Calculated properties

Task: estimate the LAK on r2SCAN geometries result for an In atom (neighbours O at 2.07, 2.09, 2.22, 2.32, 2.35 and 2.39 Å; nearest metal Ga at 2.91 Å; 3.73 Å from the defect) at interstitial H (charge 0; as H on metal; nearest metals Zn at 1.8 Å, Zn at 1.8 Å, Zn at 3.4 Å, Zn at 3.4 Å and Ga at 3.5 Å) in amorphous InGaZnO4 with a low mass density of 5.53 g cm⁻³ (remark: a learned potential made the glass; this form is never the stable one in HSE06).
Answer: net s spin on the atom (in its PAW sphere) -0.001 electrons, net p spin on the atom (in its PAW sphere) -0.001 electrons and net d spin on the atom (in its PAW sphere) 0.000 electrons